ωB97X-D3(BJ) run on gas-phase abstraction MoH2(EtCp)2 + H → MoH(EtCp)2 + H2 finished: d(Mo-H) for the reacting bond of reactant 1 = 1.67 angstrom, first-reactant Mayer bond order for the Mo–H bond that undergoes reaction = 0.84, Hirshfeld partial charge on the Mo atom of the first reactant = 0.35 e
ωB97X-D3(BJ) run on transition state of the gas-phase ligand exchange MoH2(EtCp)2 + SiH3N(CH3)2 → MoH(N(CH3)2)(EtCp)2 + SiH4, singlet path finished: length of the breaking Mo–H bond = 2.22 angstrom, Mayer bond order (MBO) of the Mo–H bond being broken = 0.28, length of the breaking Si–N bond = 1.90 angstrom, Mayer bond order (MBO) of the Si–N bond being broken = 0.67, bond-forming Mo···N distance = 2.24 angstrom, MBO(Mo···N) for the bond being formed = 0.41